DFT results

* otherwise H-terminated diamond (110) surface, reaction NH3(g) → NH2* + H* (dissociative adsorption) at two bonded surface atoms (bare C and bare C), 1.07 nm² simulation cell: r2SCAN+rVV10 R(N-C) in the transition-state geometry, new bond 1.83 Å, R(H-C) in the transition-state geometry, new bond 2.08 Å, transition-state interatomic distance of the N–H bond broken in the reaction 1.04 Å, minimum possible magnitude of the imaginary frequency at the saddle point 360 cm⁻¹